Task: estimate the GGA-PBEsol result for tetragonal (P42/nmc) ZrO$_2$ co-doped with 6.25 at.% Lu and 6.25 at.% Ta (cation basis) (stress-free, one quasi-random Zr28Lu2Ta2O64 cell) (remark: not checked against measurements).
Answer: minimum pseudocubic lattice parameter 5.071 Å, intermediate pseudocubic lattice parameter 5.081 Å and pseudocubic long-axis length 5.180 Å

Q: What does harmonic transition-state theory on rev-vdW-DF2 give for the reaction CH3C(O)CHCHCHCHCH* + O* → CH2C(O)CHCHCHCHCH* + OH* on Mo(110) (remark: this method missed its lab check on barriers; the barrier may be too low, as DFT didn't follow the whole path)?
A: The log10 of the forward rate coefficient in s⁻¹ per surface site at 200 °C, for unit coverages of the reactants is -1.1, the log10 of the forward rate coefficient in s⁻¹ per surface site at 300 °C, for unit coverages of the reactants is 1.2, the log10 of the forward rate coefficient in s⁻¹ per surface site at 400 °C, for unit coverages of the reactants is 2.9 and the log10 of the reverse rate coefficient in s⁻¹ per surface site at 300 °C, for unit coverages of the reacting species is 6.2.

Q: What does ωB97M-V/SMD//B3LYP-D4 give for the aqueous cleavage of the Si-O bond of Si(OPO(OH)2)(OSiH3)2-OSiH3 (a cluster model of SiO2) by water (3 further explicit waters, in pure water, associative path) (remark: this method missed its lab check; in ωB97M-V/SMD it lies below a neighboring minimum, so is no barrier from that side)?
A: The Gibbs free energy change at 25 °C from the isolated reactants to the third transition state (transfer of hydrogen) is 36.4 kJ mol⁻¹.

Q: What does TASK on r2SCAN+rVV10 geometries give for (001)-oriented polar orthorhombic Hf$_{0.5}$Zr$_{0.5}$O$_2$ (space group Pca2_1) between short-circuited titanium-terminated TiN(111) electrodes (8 cation planes thick, ordered alloy, rock-salt TiN strained to fit the film, abrupt single-domain model, polarization counted from cubic fluorite, with 1/6 O removed for each outermost cation at its top interface, at the top electrode) (remark: the same calculation in r2SCAN+rVV10 missed its lab check; a band edge is near the Fermi level in r2SCAN+rVV10, so carriers may spill into the film; includes any change in the interface's bonding)?
A: The switching-induced shift of the electron injection barrier (P away from minus toward the electrode) is 0.72 eV.

Q: What does RPBE//rev-vdW-DF2 give for AlH$_2$(CH$_2$CHCH$_2$)(a) → AlH(CH$_2$CHCH$_2$)(a) + H(a) on IrAl(110)-Al/Ir (remark: this method puts whole depositions too far uphill; a bond is so stretched that an adsorbate may be little more than its pieces)?
A: The reaction energy at infinite separation of the adsorbed species is 0.16 eV.

Task: estimate the r2SCAN ΔSCF on r2SCAN+rVV10 geometries result for a C atom (in C7H20HfN3; bonded to 2 H, N and C; one of 2 alike) of the adsorbed product of the step O-Hf(NEtMe)3* + MeNH2 → O-Hf(NHMe)(NEtMe)2* + HNEtMe (earlier: Hf(NEtMe)4 binds at O-H and loses NEtMe as HNEtMe) on low-cristobalite SiO$_2$ (101) facet terminated by single silanols at 4.9/nm² (coverage 0.61 per nm²) (remark: not checked against measurements; the product may have lower forms).
Answer: C 1s BE shift from C with 2 H, N and C as bonded neighbors in TEMAH vapor -0.19 eV, initial-state part of the C 1s shift (relative to C bonded to 2 H, N and C in gaseous Hf(NEtMe)4) 0.42 eV and final-state (screening) part of the C 1s shift (relative to C bonded to 2 H, N and C in gaseous Hf(NEtMe)4) -0.61 eV

Q: What does HSE06-D3(BJ)//r2SCAN+rVV10 give for the reaction O-H* + Mo(NtBu)2(NMe2)2 → O-Mo(NtBu)2(NMe2)* + HNMe2 (Mo(NtBu)2(NMe2)2 = bis(tert-butylimido)bis(dimethylamido)molybdenum) at a full inhibitor layer of butylphosphonic acid (bound by BuPO3H2 + OH* → PC4H10O3* + H2O; 5.4 per nm²) on amorphous Al$_2$O$_3$ film surface with an areal OH density of 7.2/nm² (1.11 nm² cell) (remark: not checked against measurements; from a constrained structure, not a true saddle; one patch of a glass that a learned potential made; the reference layer relaxed to a lower form; the slab has a lower form)?
A: The E$_{TS}$ relative to the separated reactants is 17.63 eV and the change in transition-state energy due to the inhibitor (inhibited − uninhibited, most favorable site on each) is 18.83 eV.

Q: What does r2SCAN+rVV10 give for the reaction Si-H* + GeH4 → Si-GeH3* + H2 on Si$_{0.5}$Ge$_{0.5}$(100)(2×1) at 1 ML H coverage (one H on each dimer atom) (1.22 nm² cell) (remark: one random arrangement of the alloy; other bonds change too)?
A: The H-H separation at the saddle point (bond formed in the reaction) is 0.82 Å, the d$_{TS}$(Ge–Si) of the bond formed in the reaction is 3.83 Å, the d$_{TS}$(Si–H) of the bond cleaved in the reaction is 2.26 Å, the d$_{TS}$(Ge–H) of the bond cleaved in the reaction is 2.12 Å and the lower bound for the imaginary normal-mode frequency of the first-order saddle point is 414 cm-1.

Q: What does HSE give for B migration by the vacancy mechanism in diamond cubic Si (Fd-3m) (path: the lowest for long-range travel, on Si's site, paired with a vacancy of Si, charge 0) (remark: a rival form or path lies close; the same calculation in r2SCAN missed its lab check)?
A: The volume of migration, defined as +∂E$_m$/∂p is -9.0 Å^3, the rate of change of the diffusion barrier with equibiaxial tensile strain in the (001) plane, lowest value over orientations is 53 meV/%, the rate of change of the diffusion barrier with equibiaxial tensile strain in the (001) plane, highest value over orientations is 78 meV/%, the min. dE_m/dε over orientations (uniaxial stress ∥ [110], tensile ε > 0) is -78 meV/% and the maximum strain derivative of the migration barrier over orientations, uniaxial stress along [110] (tensile strain positive) is 148 meV/%.

Task: estimate the RPBE result for Br2 adsorbed on TiN(111), with a full layer of NH in the places of the next N (coverage 1.08 per nm², reacted: split into Br (on Ti) and Br (unbound), 1 Br-Br bond opened) (remark: an idealized termination).
Answer: shortest adsorbate–surface Br–Ti distance 2.39 Å

Q: What does r²SCAN give for Be at an interstitial site (Be$_{i}$) in wurtzite ZnO (in the lowest form on its migration path) (remark: not checked against measurements)?
A: The minimum principal component of the elastic dipole tensor, charge state +2, Fermi level at the valence band maximum (positive for expansion) is 11.6 eV, the middle principal elastic dipole moment at charge +2, Fermi level at VBM (sign convention: positive expands the crystal) is 11.6 eV and the maximum eigenvalue of the elastic dipole tensor P$_{ij}$ for q = +2 and E$_F$ = E$_{VBM}$ (positive = expansive) is 14.0 eV.

Q: What does HSE06 on r2SCAN geometries give for an O atom (bonded to 1 In, 2 Ga and 1 Zn; 2.95 Å from the defect) at interstitial H (charge +1; as a hydroxyl; nearest metals Ga at 2.4 Å, Zn at 2.4 Å, Zn at 2.5 Å, Zn at 2.8 Å and Ga at 2.9 Å) in amorphous-phase InGaZnO$_4$ (remark: such values missed their lab check; a learned potential made the glass)?
A: The ¹⁷O QCC (C_Q) is 2.55 MHz.

Task: estimate the detailed balance with unit sticking on RPBE//rev-vdW-DF2 result for AlCl* on Al-terminated RuAl(100) (remark: the same calculation in rev-vdW-DF2 missed its lab check on binding energies).
Answer: log10(k$_{des}$/s⁻¹) at 200 °C 4.9, log10(k$_{des}$/s⁻¹) at 300 °C 6.7 and log10(k$_{des}$/s⁻¹) at 400 °C 8.0

Q: What does harmonic transition-state theory on r2SCAN+rVV10//rev-vdW-DF2 give for C$_2$H$_5$* dissociation to C$_2$H$_4$* + H* on Ni-terminated δ-Ni$_2$Si(100) (cell axes ordered b < a < c) (remark: the same calculation in rev-vdW-DF2 missed its lab check on barriers)?
A: The log10 k$_f$(200 °C) in s⁻¹ is 11.7, the log10 k$_f$(300 °C) in s⁻¹ is 12.0, the log10 k$_f$(400 °C) in s⁻¹ is 12.2 and the log10 of the reverse rate coefficient in s⁻¹ per surface site at 300 °C, for unit coverages of the reacting species is 9.3.

Task: estimate the HSE result for a Si-on-Hf antisite (Si$_{Hf}$) in hafnon (HfSiO$_4$) (charge +2, spin 1, about C1 symmetry, nucleus: Hf with 8 O at 2.05 to 2.56 Å, 4.07 Å from the atom with the most spin) (remark: a lower, rearranged state exists; the isotropic part lacks core polarization).
Answer: A$_{iso}$(¹⁷⁷Hf) -8.08 MHz and ¹⁷⁷Hf anisotropic hyperfine parameter b (A∥ = a + 2b) 0.27 MHz

Task: estimate the LAK on r2SCAN geometries result for an O atom (neighbours Zn at 1.90 Å (which has 3 O), Ga at 1.93 Å (5 O), In at 2.16 Å (4 O); 2.15 Å from the defect) at an O vacancy (charge +2; the missing O was bonded to 1 In and 3 Zn; nearest metals In at 1.6 Å, Zn at 2.5 Å, Zn at 2.5 Å, Zn at 2.7 Å and Ga at 3.0 Å) in amorphous multicomponent oxide with In, Ga and Zn cations in a mole ratio of 1:1:4 (remark: such values missed their lab check; a learned potential made the glass).
Answer: ¹⁷O QCC (C_Q) 5.48 MHz and asymmetry η$_Q$ of the quadrupole coupling tensor 0.67

Q: What does ωB97X-D3(BJ) give for gaseous [(AlF3)2]⁺ (doublet, cation of: aluminium trifluoride dimer)?
A: The Hirshfeld charge per Al atom is 0.86 e, the least positive Hirshfeld partial charge among the fluorine atoms is -0.23 e, the maximum Hirshfeld partial charge among the F atoms is 0.00 e, the integrated spin density on each Al atom (Hirshfeld partitioning) is 0.01, the lowest integrated spin density on a single F atom (Hirshfeld partitioning) is 0.00 and the highest Hirshfeld atomic spin density on any F atom is 0.49.

Q: What does DFT-LDA give for non-polar orthorhombic (Pbcn) HfO2 (stress-free)?
A: The minimum pseudocubic lattice parameter is 4.881 Å, the intermediate pseudocubic lattice parameter is 5.148 Å and the pseudocubic long-axis length is 5.647 Å.

Q: What does harmonic transition-state theory on r2SCAN+rVV10//rev-vdW-DF2 give for the reaction Pt(MeCp)* → Pt* + (MeCp)* on Pt(111) (remark: the same calculation in rev-vdW-DF2 missed its lab check on barriers)?
A: The log10 k$_f$(200 °C) in s⁻¹ is 7.2, the log10 k$_f$(300 °C) in s⁻¹ is 7.9, the log10 k$_f$(400 °C) in s⁻¹ is 8.3 and the log10 of the reverse rate coefficient in s⁻¹ per surface site at 300 °C, for unit coverages of the reacting species is 8.6.

Task: estimate the scalar-relativistic r2SCAN result for a pair of neutral Ar and Re atoms in vacuum (lowest electronic state found, spin-unrestricted).
Answer: net number of unpaired electrons at 1.3 Å 3, net number of unpaired electrons at 1.4 Å 3, net number of unpaired electrons at 1.5 Å 3, net number of unpaired electrons at 1.6 Å 3, net number of unpaired electrons at 1.8 Å 3 and net number of unpaired electrons at 2 Å 5

Q: What does r2SCAN+rVV10//rev-vdW-DF2 give for the reaction SiH2F* → SiHF* + H* on Si-terminated tetragonal WSi2(112) (remark: the same calculation in rev-vdW-DF2 missed its lab check)?
A: The activation barrier relative to the adsorbed reactant is 0.58 eV.

Task: estimate the transition-state theory on rev-vdW-DF2//r2SCAN+rVV10 result for the reaction N-H* + Ru(dmpd)2 → N-Ru(dmpd)* + Hdmpd (Ru(dmpd)2 = bis(2,4-dimethylpentadienyl)ruthenium) at a full inhibitor layer of acetylacetone (enol) (bound by Hacac + NH2* → C5H7O2* + NH3; 3.4 per nm²), less one molecule per cell, on amorphous Si3N4 with 4.3 NH2 and 4.3 NH per nm² (1.16 nm² cell, gas at 10 Pa) (remark: not checked against measurements; a higher saddle may lie on the way; its edge-sharing tetrahedra may be unusually reactive; one patch of a glass that a learned potential made; the slab has a lower form; with estimated vibrations).
Answer: log10 of the net turnover frequency in s⁻¹ at 150 °C, neglecting competing reactions -27.1, log10 of the net turnover frequency in s⁻¹ at 250 °C, neglecting competing reactions -22.1 and log10 of the net turnover frequency in s⁻¹ at 350 °C, neglecting competing reactions -18.7

Task: estimate the CCSD(T)//ωB97X-D3(BJ) result for the gas-phase ion-pair formation e⁻ + HfCl3(SMe) → HfCl3⁺ + SMe⁻ + e⁻ (remark: not checked against measurements).
Answer: 0 K thermochemical threshold energy 9.87 eV

Q: What does DLPNO-CCSD(T)/CBS//B3LYP-D4 plus ωB97M-V/SMD solvation with no outer waters give for complex formation in water (C$_3$H$_5$O$_3$⁻ + [Ga(H$_2$O)$_6$]³⁺ ⇌ [Ga(C$_3$H$_5$O$_3$)(H$_2$O)$_4$]²⁺ + 2 H$_2$O) (ligand, in any protonation state: L-lactate) (remark: the same calculation in ωB97M-V/SMD missed its lab check; the method's mean absolute error on like measurements is 9.5 log units)?
A: The log₁₀ K$_{bind}$ (25 °C) is 14.9.

Task: estimate the r²SCAN result for a Fe atom occupying a Ti lattice site (Fe$_{Ti}$) in tetragonal Al$_3$Ti (No. 139).
Answer: Fe Bader charge -0.75 e, Fe site moment, m(Fe) 2.31 μ_B, relaxation volume -6.2 Å^3 and shortest Fe-Al interatomic distance 2.63 Å

Task: estimate the DD-RSH-CAM result for a Fe atom occupying a W lattice site (Fe$_{W}$) in monoclinic WO$_3$ (No. 14) (remark: this charge state isn't settled).
Answer: Fe–O nearest-neighbour bond length for charge +2 1.79 Å, displacement of Fe from the lattice site in charge state +2 0.88 Å, Fe–O nearest-neighbour bond length for charge +1 1.84 Å, displacement of Fe from the lattice site in charge state +1 0.54 Å, Fe–O nearest-neighbour bond length for charge -2 1.93 Å and displacement of Fe from the lattice site in charge state -2 0.23 Å

Q: What does harmonic transition-state theory on rev-vdW-DF2 give for the Al(CH$_3$)$_2$ClI* + TaI$_4$* → Ta(CH$_3$)I$_4$* + Al(CH$_3$)ClI* step on the (110) surface of Al$_3$Ta with Al termination (remark: this method missed its lab check on barriers; only an estimate, as no saddle converged)?
A: The log10 of the forward rate coefficient in s⁻¹ per surface site at 200 °C, for unit coverages of the reactants is -7.6, the log10 of the forward rate coefficient in s⁻¹ per surface site at 300 °C, for unit coverages of the reactants is -4.2, the log10 of the forward rate coefficient in s⁻¹ per surface site at 400 °C, for unit coverages of the reactants is -1.8 and the log10 of the reverse rate coefficient in s⁻¹ per surface site at 300 °C, for unit coverages of the reacting species is 2.2.

Q: What does HSE give for an As atom occupying a N lattice site (As$_{N}$) in alpha-GaN?
A: The As–Ga nearest-neighbour bond length for charge +1 is 2.28 Å, the displacement of As from the lattice site in charge state +1 is 0.10 Å, the As–Ga nearest-neighbour bond length for charge 0 is 2.25 Å and the displacement of As from the lattice site in charge state 0 is 0.06 Å.

Q: What does CCSD(T)//ωB97X-D3(BJ) give for the gas-phase dissociative electron attachment e⁻ + EtC≡CEt → CH3CH2CCCH2 + CH3⁻ (parent molecule: 3-hexyne) (remark: not checked against measurements)?
A: The 0 K thermochemical threshold energy is 3.24 eV.

Q: What does PBE0-D3(BJ)//ωB97X-D3(BJ) give for the gas-phase dissociative ionization e⁻ + Al(NEt2)3 → Al(NEt2)2⁺ + NEt2 + 2 e⁻ (remark: not checked against measurements)?
A: The 0 K thermochemical threshold energy is 9.22 eV.

Q: What does harmonic transition-state theory on optB88-vdW//rev-vdW-DF2 give for the reaction Rh(Me-amd)(CO)2* + H* → Rh(CO)2* + HMe-amd* on Rh(111) (HMe-amd: N,N'-dimethylacetamidine, Me-amd: N,N'-dimethylacetamidinate) (remark: the same calculation in rev-vdW-DF2 missed its lab check on barriers; DFT didn't follow the whole path)?
A: The log10 of the forward rate coefficient in s⁻¹ per surface site at 200 °C, for unit coverages of the reactants is 4.7, the log10 of the forward rate coefficient in s⁻¹ per surface site at 300 °C, for unit coverages of the reactants is 6.3, the log10 of the forward rate coefficient in s⁻¹ per surface site at 400 °C, for unit coverages of the reactants is 7.3 and the log10 of the reverse rate coefficient in s⁻¹ per surface site at 300 °C, for unit coverages of the reacting species is 8.8.

Q: What does r²SCAN give for O at the Σ7 (321)[$\bar{1}$11] STGB of bcc W (most stable interstitial site, one solute atom per 0.94 nm²) (remark: this method missed its lab check)?
A: The E$_{seg}$ relative to an interstitial site in bulk W (negative if bound) is -3.05 eV.